First-principles data

reaction IrCp(CO)2* → Ir(cyclo[CCHCHCHCH])(CO)2* + H* on Ir(211) by RPBE//rev-vdW-DF2 (remark: it probably has a faster way to split) → apparent activation barrier, referenced to the gas-phase reactant -2.01 eV
peroxide defect formed by hole self-trapping (charge state +2) in amorphous In-Ga-Zn-O (In:Ga:Zn = 1:3:2), within a few angstroms of one oxygen site at the valence band top, originally bonded to gallium at 1.82 Å and zinc at 1.91 and 2.07 Å, Fermi level at the conduction band bottom, relative to the film without the defect by r²SCAN (remark: a learned potential made the glass; not checked against measurements, and a related check on crystals missed; one site in one model; the holes would rather be in the valence band) → energy required to form the defect in charge state +2 3.85 eV